First-principles data

Formula & Space group & Method & Remark & Energy of mixing ΔE_mix (reference states: As2OS2 and Sb2OS2, both in space group Cmc21) [meV/atom] \\
\hline
SbAsOS2 & Cmc21 & rVV10 & doubtful: the cell and its end members may not have kept one structure & 3.055 \\
Sb3AsO2S4 & Cm & rVV10 & doubtful: the cell and its end members may not have kept one structure & 6.940 \\